Computed values

DFT (PBEsol) gives an individual W atom on the (101̄0) surface of Ru an energy change on exchange with a surface atom of -0.559 eV.
DFT (PBEsol) predicts that an individual Cu atom on the (110) surface of Pd has an energy change on exchange with a surface atom of 0.028 eV.
r2SCAN+rVV10 predicts that an isolated Ru adatom on Mo(110) with 25% Pt in the top layer (remark: the added element's arrangement is assumed) has an energy change on exchange with a surface atom of -0.386 eV.
r2SCAN+rVV10 predicts that a lone molybdenum adatom on a pseudomorphic Pt monolayer film on W(110) (remark: functionals disagree on its spin; the added element's arrangement is assumed) has an energy change on exchange with a surface atom of -1.339 eV.
r2SCAN+rVV10 predicts that an isolated Ru adatom on Ta(110) with 25% Pt in the top layer (remark: the added element's arrangement is assumed) has an energy change on exchange with a surface atom of -0.311 eV.
DFT (PBEsol) gives a Rh self-adatom on Rh(111) with 25 at.% Ge in the outermost layer (remark: the added element's arrangement is assumed) an energy change on exchange with a surface atom of -1.012 eV.
DFT (PBEsol) predicts that an individual Rh atom on the (110) surface of Ir has an energy change on exchange with a surface atom of 0.309 eV.
r2SCAN+rVV10 predicts that one Ir atom adsorbed on the Cu(110) slab with an applied equibiaxial tensile strain of 1.5% (remark: the adatom is metastable, as it's lower once it enters or rearranges the surface) has an energy change on exchange with a surface atom of -0.672 eV.
RPBE gives an isolated Mo adatom on Co(0001) with 25% Ag in the top layer (remark: functionals disagree on its spin; the added element's arrangement is assumed) an energy change on exchange with a surface atom of -1.744 eV.
r2SCAN+rVV10 gives an individual Mo atom on the (100) surface of Au (remark: the adatom is metastable, as it's lower once it enters or rearranges the surface; functionals disagree on its spin) an energy change on exchange with a surface atom of -0.764 eV.
DFT (PBEsol) gives one Ru atom adsorbed on the Ti(0001) slab with an applied equibiaxial tensile strain of 3% an energy change on exchange with a surface atom of -0.254 eV.